Within DFT-PBEsol, TiWAl6 (C2/m) (-0.5% [100] uniaxial strain) is found to have a volume of 15 Å³/atom.
RhRu6Pt (P-6m2) was studied in PET-OMat-S (machine-learned potential), where its volume equals 14 Å³/atom.
Sr2TiBiSe6 (R-3) was studied in DFT-PBEsol, where its volume equals 27 Å³/atom.
Ga3PNSb (P3m1) was studied in DFT (LDA), where its volume equals 19 Å³/atom.
Pt3Co4Ge4 (P3m1) was studied in DFT-r2SCAN, where its volume equals 14 Å³/atom.
Within HISS, Cu3CS4 (I-42m) is found to have a volume of 15 Å³/atom.
Na3CrH6 (C2/m) was studied in DFT-PBEsol, where its volume equals 11 Å³/atom.
Fe3Sn4 (C2/m) was studied in DFT-r2SCAN, where its volume equals 19 Å³/atom.
Cu2RhCo4Ni (P4/mmm) was studied in DFT-PBEsol, where its volume equals 11 Å³/atom.
Fe3Pt12Al (P4/mmm) was studied in PET-OMat-S (machine-learned potential) (remark: not the ground state), where its volume equals 15 Å³/atom.
CuOCl (Pna21) was studied in DFT (LDA), where its volume equals 16 Å³/atom.
Na3CrO8 (I-42m) was studied in DFT-r2SCAN, where its volume equals 11 Å³/atom.
MgHg2Zn3Te6 (P3m1) (-1.2% biaxial strain parallel to (10-10)) was studied in DFT-HSE06, where its volume equals 31 Å³/atom.
Within AM05, Ca3ZnO (Pm-3m) (+1% biaxial strain parallel to (110)) is found to have a volume of 22 Å³/atom.
PdPtNi4B2 (Amm2) (+0.8% biaxial strain parallel to (001)) was studied in PET-OMat-S (machine-learned potential), where its volume equals 11 Å³/atom.
Cs2WCl4I2 (I4/mmm) was studied in r2SCAN+SOC, where its volume equals 35 Å³/atom.
Within MACE-MPA-0 (machine-learned potential), Sc3CoGa3Ge2 (P-62m) is found to have a volume of 17 Å³/atom.
Within HISS, TaCo4Si5 (P4/mmm) is found to have a volume of 11 Å³/atom.
Within MACE-MPA-0 (machine-learned potential), TmZnSn (P63/mmc) is found to have a volume of 22 Å³/atom.
Within DFT-PBEsol, Co2Pt5Ru3Si5 (R3m) is found to have a volume of 15 Å³/atom.
CoS (cobaltous sulfide) (P63/mmc) was studied in MACE-MPA-0 (machine-learned potential), where its volume equals 15 Å³/atom.
Cu2CdSnTe4 (I-42m) (+1.5% uniaxial strain along [100]) was studied in DFT-PBEsol, where its volume equals 30 Å³/atom.
Within SevenNet-0 (machine-learned potential), In2Ga2AsSb3 (R-3m) is found to have a volume of 25 Å³/atom.
Y4Sn5Ge (C2/m) was studied in DFT-r2SCAN, where its volume equals 27 Å³/atom.